amorphous In28Zn6.1Ga3.2Sn3.2O59.4 by r²SCAN with HSE06's shift (remark: a learned potential made the glass) → refractive index at 633 nm 2.125
amorphous Al54Hf26Si12La8 oxide by r²SCAN with HSE06's shift (remark: a learned potential made the glass) → refractive index at 633 nm 1.808
amorphous In53Al40Sn7 oxide by r²SCAN with HSE06's shift (remark: a learned potential made the glass) → refractive index at 633 nm 1.949
amorphous Zn30.3In10.9Sn4.1O54.8 by r²SCAN with HSE06's shift (remark: a learned potential made the glass) → refractive index at 633 nm 2.138
amorphous Zn23.2Ga14.3In7.1O55.4 by r²SCAN with HSE06's shift (remark: a learned potential made the glass) → refractive index at 633 nm 2.010
amorphous SiBN:H (41 at.% Si, 7 at.% B, 9 at.% N and 43 at.% H, 1.956 g/cm3) by r²SCAN with HSE06's shift (remark: a learned potential made the glass; this method failed a lab check: refractive index) → refractive index at 633 nm 2.936
amorphous Zn30.9In15.2O53.8 by r²SCAN with HSE06's shift (remark: a learned potential made the glass) → refractive index at 633 nm 2.157
amorphous In19Sn9.9Ga9.1O62 by r²SCAN with HSE06's shift (remark: a learned potential made the glass) → refractive index at 633 nm 2.073
amorphous B49Si28La23 oxynitride with 7% N by r²SCAN with HSE06's shift (remark: a learned potential made the glass) → refractive index at 633 nm 1.703
amorphous SiCOH (atomic ratio Si:C:O:H = 38:35:10:17, 1.880 g/cm3) by r²SCAN with HSE06's shift (remark: a learned potential made the glass; this method failed a lab check: refractive index) → refractive index at 633 nm 2.009
amorphous Zn26.1In8.7Sn8.7O56.5 by r²SCAN with HSE06's shift (remark: a learned potential made the glass) → refractive index at 633 nm 2.110
amorphous Sn33Zn30Al23Ga14 oxide by r²SCAN with HSE06's shift (remark: a learned potential made the glass) → refractive index at 633 nm 1.920
amorphous In71Ga14Sn8Zn7 oxide by r²SCAN with HSE06's shift (remark: a learned potential made the glass) → refractive index at 633 nm 2.120
amorphous Sn26.1Ga8.7O65.2 by r²SCAN with HSE06's shift (remark: a learned potential made the glass) → refractive index at 633 nm 2.039
amorphous Zn25.3Ga11.4Sn7O56.3 by r²SCAN with HSE06's shift (remark: a learned potential made the glass) → refractive index at 633 nm 2.000
amorphous B43N30H27 at 2.656 g/cm³ by r²SCAN with HSE06's shift (remark: a learned potential made the glass; this method failed a lab check: refractive index) → refractive index at 633 nm 2.451